Calculated properties

| crystal | case | functional | remark | isotropic ¹¹⁵In hyperfine coupling [MHz] | principal ¹¹⁵In hyperfine value (smallest in size) [MHz] | principal ¹¹⁵In hyperfine value (middle in size) [MHz] | principal ¹¹⁵In hyperfine value (largest in size) [MHz] |
|---|---|---|---|---|---|---|---|
| amorphous indium-zinc oxide (5:1 In:Zn) | In atom (neighbours O at 2.05, 2.18, 2.18, 2.18 and 2.41 Å; nearest metal Zn at 3.18 Å; 6.72 Å from the defect) at an O vacancy holding one H (charge 0; as H on metal; the missing O was bonded to 3 In; nearest metals In at 2.1 Å, In at 2.1 Å, In at 2.2 Å, In at 3.1 Å and Zn at 3.5 Å) | LAK on r2SCAN geometries | not checked against measurements; a learned potential made the glass; the structure isn't a minimum in HSE06; it may ionize in a larger cell; the isotropic part lacks core polarization; this form is never the stable one in HSE06 | 126 | 123 | 123 | 131 |
| amorphous In-Ga-Zn oxide (In:Ga:Zn = 1:2:1) | In atom (neighbours O at 2.11, 2.12, 2.17, 2.24 and 2.44 Å; nearest metal Ga at 3.10 Å; 2.47 Å from the defect) at an O vacancy with one H 3.4 Å away (charge 0; as H on metal; the missing O was bonded to 1 In, 2 Ga and 1 Zn; the metals nearest to the vacant site are In at 1.8 Å, Zn at 2.0 Å, Ga at 2.5 Å, Ga at 3.2 Å and Ga at 3.3 Å) | HSE06 on r2SCAN geometries | not checked against measurements; a learned potential made the glass; this method's Ga and In couplings were 30 to 70% too small in two measured radicals; the isotropic part lacks core polarization; this form is never the stable one in HSE06 | 41.4 | 40.1 | 40.3 | 44.0 |
| amorphous indium-gallium oxide (1:2 In:Ga) | In atom (neighbours O at 2.03, 2.19, 2.32, 2.34 and 2.37 Å; nearest metal Ga at 3.19 Å; 1.83 Å from the defect) at an O vacancy (charge +1; the missing O was bonded to 1 In and 2 Ga; nearest metals Ga at 1.6 Å, In at 1.8 Å, Ga at 2.6 Å, Ga at 3.3 Å and In at 3.4 Å) | LAK on r2SCAN geometries | not checked against measurements; a learned potential made the glass; the isotropic part lacks core polarization; this form is never the stable one in HSE06 | 1050 | 990 | 996 | 1163 |
| amorphous InGaZnO_x (In/Ga/Zn molar ratio 1/4/1) | In atom (neighbours O at 2.04, 2.07, 2.08 and 2.08 Å; nearest metal Ga at 3.37 Å; 4.01 Å from the defect) at an O vacancy with one H 2.2 Å away (charge 0; as H on metal; the missing O was bonded to 3 Ga; the metals nearest to the vacant site are Ga at 1.6 Å, Ga at 1.7 Å, Ga at 2.4 Å, Ga at 3.7 Å and Ga at 3.7 Å) | r2SCAN meta-GGA | not checked against measurements; a learned potential made the glass; this method's Ga and In couplings were 30 to 70% too small in two measured radicals; the isotropic part lacks core polarization; this form is never the stable one in HSE06 | 15.5 | 15.2 | 15.4 | 15.8 |
| amorphous InGaZnO4 (cooled at 270 K/ps) | In atom (neighbours O at 2.06, 2.07, 2.09 and 2.09 Å; nearest metal In at 3.40 Å; 3.56 Å from the defect) at an O vacancy holding one H (charge 0; as H on metal; the missing O was bonded to 2 In, 1 Ga and 1 Zn; nearest metals In at 2.1 Å, Zn at 2.2 Å, In at 2.3 Å, Ga at 3.2 Å and Ga at 3.4 Å) | HSE06 on r2SCAN geometries | not checked against measurements; a learned potential made the glass; it may ionize in a larger cell; this method's Ga and In couplings were 30 to 70% too small in two measured radicals; the isotropic part lacks core polarization; this form is never the stable one in HSE06 | 81.0 | 80.0 | 80.0 | 84.0 |
| amorphous InGaZnO_x (In/Ga/Zn molar ratio 2/3/1) | In atom (neighbours O at 2.08, 2.10, 2.10, 2.20, 2.25 and 2.26 Å; nearest metal Ga at 2.99 Å; 6.74 Å from the defect) at an O vacancy holding one H (charge 0; as H on metal; the missing O was bonded to 1 In, 2 Ga and 1 Zn; nearest metals Ga at 1.8 Å, Ga at 2.2 Å, In at 2.4 Å, Zn at 2.9 Å and Ga at 3.6 Å) | LAK on r2SCAN geometries | not checked against measurements; a learned potential made the glass; it may ionize in a larger cell; the isotropic part lacks core polarization; this form is never the stable one in HSE06 | 146 | 144 | 144 | 150 |
| amorphous In-Ga oxide (In:Ga = 1:1) | In atom (neighbours O at 2.07, 2.13, 2.21, 2.23, 2.27 and 2.30 Å; nearest metal Ga at 3.02 Å; 4.58 Å from the defect) at an O vacancy with one H 3.1 Å away (charge 0; as H on metal; the missing O was bonded to 1 In and 2 Ga; the metals nearest to the vacant site are Ga at 1.9 Å, Ga at 2.2 Å, In at 2.2 Å, Ga at 2.6 Å and Ga at 3.5 Å) | r2SCAN meta-GGA | not checked against measurements; a learned potential made the glass; it may ionize in a larger cell; this method's Ga and In couplings were 30 to 70% too small in two measured radicals; the isotropic part lacks core polarization; this form is never the stable one in HSE06 | 135 | 133 | 133 | 138 |